Compound & Symmetry & System & Functional & Result \\
\hline
MnK6Se4 & #186 & - & r2SCAN+rVV10 & enthalpy of formation -1.31 eV per atom \\
NiGe3P4 & I-42m & - & r2SCAN+rVV10 & enthalpy of formation -0.17 eV per atom \\
ZnCl2 & #166 & - & r2SCAN+rVV10 & electron band mass 0.58 m₀ \\
TcNbTe & #216 & - & DFT-r2SCAN & net magnetic moment μ 0.00 Bohr magnetons per atom \\
HfCuLiS3 & #36 & - & DFT-r2SCAN & electron effective mass in the lightest direction 0.25 m₀; m*e along the heaviest axis 5.92 m₀; electron DOS mass 1.26 m₀; CB to CB+1 separation ΔE at the CBM k-point 0.09 eV; minimum CB to CB+1 separation ΔE_min around the CBM 0.00 eV; mh* along the lightest direction 0.31 m₀ \\
Hg2CaGe2 & #139 & - & DFT-r2SCAN & highest zone-centre vibrational wavenumber excluding the longitudinal-optical (LO) shift 254 1/cm; lowest optic-mode frequency ω_opt,min -25 1/cm \\
Ni2CaGe2 & #139 & - & phonons alone in PBEsol, at 300 K & electron mean free path λ (300 K) 6.2 nm \\
BaZr2P3 & P-3m1 & - & DFT-r2SCAN & density 5.08 g/cm³; E_hull (compound itself excluded from the hull) 29 meV atom⁻¹; cohesion energy 5.35 eV per atom; N(EF) 0.32 per eV per atom \\
PtLi2Si2 & #166 & wavelength: 633, thickness: 10 & DFT-r2SCAN & lowest plasma energy Ep over electric-field directions 3.45 eV; reflectance (633 nm) 55 %; plasmonic figure of merit −ε′/ε″ at 633 nm 0.00; lightness L* 77; red–green coordinate a* 2; CIELAB yellow-blue coordinate b* 5 \\
MoHfSi & #216 & - & DFT-r2SCAN & volume per atom 19.2 A^3/atom \\
Rh3YSi2 & #191 & - & r2SCAN+rVV10 & N(EF) 0.237 per eV per atom \\
LiCsTeO3 & #160 & - & the Bethe-Salpeter equation (on r2SCAN's bands) & Bethe-Salpeter binding energy Eb of the first singlet exciton 1.387 eV; energy offset ΔE of the lowest optically bright exciton from the lowest singlet state 0.000 meV; total oscillator strength density of the lowest-lying bright exciton 1.09 per nm³; exciton singlet–triplet splitting 766.4 meV \\